Calculated properties

| Compound | Theory | Shortest interfacial contact distance [Å] | Interfacial dipole [eV] |
|---|---|---|---|
| Im-3m Cs(110) on I4/mmm Bi2O2Te(103) | r2SCAN+rVV10 | 2.75 | -1.64 |